Computed values

β-Ga₂O₃ (space group C2/m), vacancy-Sn pair (V_O–Sn_Ga); HSE06 (remark: Sn_Ga–v_O(+3) is lower with its parts further apart; Sn_Ga–v_O(+2) is lower with its parts further apart); metastable (+3/+2) thermodynamic transition level above the valence band edge: 2.58 eV; metastable (+3/+2) thermodynamic transition level below the conduction band edge: 1.62 eV
Ta₂MgO₆ (space group Pmn2₁); r²SCAN; electron polaron mass: 1.6 mₑ
O₀.₆₆₆₇Si₀.₃₃₃₃ glass, holes trapped by the film itself; HSE06 (remark: this method failed its lab check; a learned potential made the glass; HSE06 spreads holes too much in silica; often metastable); SD of the (+2/+1) level above EV over sites: 0.21 eV
La₄SiSbN (space group Cmcm); r²SCAN; Curie temperature TC: 181 K; T_ord (mean field): 263 K; Curie-Weiss temperature θCW: 263 K; width of the magnon spectrum: 176 meV
CuZrGeAs (space group P4/nmm), free holes; r2SCAN with spin–orbit coupling (remark: The undoped crystal's own electrons and holes change the coefficient by 10 μV/K or more up to 10²¹ per cm³ at 300 K, up to 10²¹ at 600 K and up to 10²¹ at 900 K, and the second set's often at heavier doping and lower temperature too. Those values, of which some even have their sign reversed, hang on the overlap, and on giving electrons and holes the same relaxation time. r2SCAN can close a real gap); thermopower S with 1e+20 carriers/cm³ at room temperature: -9 uV/K
HgAgRbSe₂ (space group C2/m); r2SCAN+rVV10; principal EFG component Vzz at the Hg site: 39.0 ×10²¹ V/m²; Hg-site field-gradient asymmetry parameter: 0.34; magnitude of the Hg quadrupole coupling constant: 365 MHz; highest NQR transition frequency for Hg: 186 MHz
Zn₂Au₄Mn (space group I4/mmm); r2SCAN with spin–orbit coupling; orbital contribution to the Mn magnetic moment with spins oriented along the c axis: 0.001 μB; μ_orb of Mn (spins ∥ a): -0.018 μB
ZrSr₄N₄ (space group P-1); r2SCAN with spin–orbit coupling (remark: The undoped crystal's own electrons and holes change the coefficient by 10 μV/K or more up to 10¹⁸ per cm³ at 900 K, and the second set's often at heavier doping and lower temperature too. Those values hang on the gap, and on giving electrons and holes the same relaxation time. r2SCAN usually makes a gap too narrow. HSE06 gives these bands a gap of 1.76 eV); intrinsic electrical conductivity divided by the relaxation time at 600 K: 3.2e-05 ×10¹⁸ per Ω m s
Bi₂Sr₅OS (space group P4/mmm); r2SCAN with spin–orbit coupling (remark: The undoped crystal's own electrons and holes change the coefficient by 10 μV/K or more up to 10¹⁸ per cm³ at 900 K, and the second set's often at heavier doping and lower temperature too. Those values hang on the gap, and on giving electrons and holes the same relaxation time. r2SCAN usually makes a gap too narrow. HSE06 gives these bands a gap of 0.90 eV); intrinsic σ/τ along the a axis at room temperature: 1.5e-06 ×10¹⁸ per Ω m s; intrinsic σ/τ along c at room temperature: 1.8e-07 ×10¹⁸ per Ω m s
Lu2Ge2O7 (space group P-1), Sb on Ge's site, site 2i at 0.23 0.94 0.35, in the growth that favours it most; r2SCAN with HSE06 band edges; ΔHf (EF = E_VBM + Eg/2): 0.60 eV
VCuO₄ (space group Imma), at a temperature of 600 K; r2SCAN+rVV10; median group velocity vg of the heat carriers in the most thermally resistive direction: 2.2 km s⁻¹; median lifetime of phonons carrying heat along the worst-conducting direction: 2.3 ps
RbVO2(SO4) (space group P212121); r²SCAN; electron polaron coupling constant α: 11.1
CaAgVO4 (space group Pnma), at 300 K; r²SCAN; single-grain lattice thermal conductivity κl (a axis, 100 nm grain): 2.5 W m⁻¹ K⁻¹; phonon thermal conductivity in the c direction inside one 100 nm grain: 1.4 W m⁻¹ K⁻¹
LaNb3O9 (space group P21/m), holes; HSE06 with spin–orbit coupling (remark: The holes are so heavy that they may hop rather than move in bands, which the calculation assumes); peak thermoelectric power factor per relaxation time at room temperature: 18 ×10¹⁰ W/(m K² s); peak thermoelectric power factor per relaxation time at 600 K: 25 ×10¹⁰ W/(m K² s); peak thermoelectric power factor per relaxation time at 900 K: 27 ×10¹⁰ W/(m K² s)
CsFe(SO4)2 (space group P-3), at 300 K; r2SCAN+U; frequency at 50% cumulative lattice thermal conductivity: 56 1/cm
MgCl₂O₈ (space group P2₁/c); r²SCAN; rms atomic displacement of magnesium per Cartesian direction at 0 K: 0.055 Å; rms atomic displacement of chlorine per Cartesian direction at 0 K: 0.045 Å; rms atomic displacement of oxygen per Cartesian direction at 0 K: 0.069 Å
La2AgCuO2S2 (space group P-4m2); r2SCAN with spin–orbit coupling; intrinsic σ/τ along the a axis at 900 K: 7.4e-05 ×10¹⁸ per Ω m s; intrinsic σ/τ along c at 900 K: 3.8e-05 ×10¹⁸ per Ω m s
AlPt₂Pa (space group P6₃/mmc); r²SCAN; CIE 1976 a,b chroma: 6
AgGeSbO₅ (space group C2/c), Sb-on-Ge antisite (Sb_Ge), in the growth regime where the defect forms most readily; r2SCAN with HSE06 band edges (remark: further charges may be stable); E_form at the VBM (q = +1): -0.33 eV; E_form at the VBM (q = -1): 3.73 eV
Pd₄La₃P₄ (space group Immm); r²SCAN; position of the lowest plasmon resonance: 13.43 eV; energy width ΔE of the hyperbolic window: 0.26 eV
ferroelectric RbH₂PO₄ (space group Fdd2); r²SCAN; rms atomic displacement of rubidium per Cartesian direction at 0 K: 0.053 Å; rms atomic displacement of hydrogen per Cartesian direction at 0 K: 0.123 Å; rms atomic displacement of phosphorus per Cartesian direction at 0 K: 0.049 Å; rms atomic displacement of oxygen per Cartesian direction at 0 K: 0.067 Å
Zn₄Au₄Cu (space group I4/mmm); r²SCAN; magnitude of the Au quadrupole coupling constant: 57.0 MHz; highest NQR transition frequency for Au: 29.4 MHz
In₂Au₂PdMg₅ (space group P4/mbm), 197Au Mössbauer parameters; r²SCAN; Mössbauer quadrupole splitting of gold: 0.87 mm/s; principal EFG component Vzz at the Au site: 7.11 ×10²¹ V/m²; Au-site field-gradient asymmetry parameter: 0.99
MoCdTeO₆ (space group P-42₁m), Cd-on-Te antisite (Cd_Te), in the growth regime where the defect forms most readily; r2SCAN+rVV10 with HSE06 band edges; E_form at the VBM (q = +2): 1.22 eV; E_form at the VBM (q = +1): 2.05 eV